DFT results

Q: What does DFT-r2SCAN give for CoSbP2 (Immm) (no spin)?
A: The formation energy is -0.10 eV atom⁻¹.

Task: estimate the r²SCAN+rVV10 result for NiCoS2 (P3m1, trigonal).
Answer: formation energy -0.38 eV atom⁻¹

Q: What does r²SCAN+rVV10 give for CmPS3 (P2_1/c, monoclinic)?
A: The formation energy is -1.27 eV atom⁻¹.

Task: estimate the DFT-r2SCAN result for TlYNbO2 (P1).
Answer: formation energy -2.25 eV atom⁻¹

Q: What does DFT-r2SCAN give for PtBe2B2 (Pmmn)?
A: The formation energy is -0.06 eV atom⁻¹.

Task: estimate the DFT-r2SCAN result for silicon monoxide (C2, monoclinic).
Answer: formation energy -2.21 eV atom⁻¹
Experimentally, SiO (amorphous) has a formation enthalpy of -445.6 kJ/mol (298 K, recalculated from heats of solution; sublimed and condensed at 900 C, HF solution calorimetry).

Task: estimate the DFT-r2SCAN result for Ba2MoSnAs4 (P1).
Answer: formation energy -0.70 eV atom⁻¹

Q: What does DFT-r2SCAN give for NaCuMnSe2 (P3m1, trigonal)?
A: The formation energy is -0.85 eV atom⁻¹.